Computed values

We ran HSE06 hybrid DFT on Ga_Si near the a-SiO2/a-InGaZnO4 interface (interface 2, depth 1.0 Å into a-SiO2, 4 oxygen neighbors) (remark: one site in one model; a metastable level; involves a charge at which the stack's own anions bond to each other; this method missed its lab check) and found that its defect level (+1/0) above E_V of a-InGaZnO4 is 1.58 eV, its (+1/0) charge transition level below the CBM of amorphous InGaZnO4 is 1.04 eV, its defect level (+1/0) above E_V of a-SiO2 is 2.67 eV and its (+1/0) charge transition level below the CBM of amorphous SiO2 is 4.80 eV.
When a V_Ga + 3H complex near the amorphous Al2O3/amorphous InGaZnO4 interface (2.2 Å from interface 1 on the amorphous InGaZnO4 side) is calculated with TASK (remark: one site in one model; the glass itself may hold the carrier; includes a wider rearrangement of the stack; an unsure charge correction; the same calculation in HSE06 missed its lab check), the defect level (+4/+3) above E_V of a-InGaZnO4 is 0.37 eV.
We ran HISS on C on O's site near the interface of amorphous HfO2 on amorphous InGaZnO4 (3.1 Å into the amorphous InGaZnO4 from interface 1) (remark: one site in one model; one charge is only metastable; the glass itself may hold the carrier; includes a wider rearrangement of the stack; an unsure charge correction; its depth differs with its charge; the same calculation in HSE06 missed its lab check) and found that its defect level (+6/+4) above E_V of a-InGaZnO4 is 3.82 eV and its defect level (+6/+2) above E_V of a-InGaZnO4 is 3.66 eV.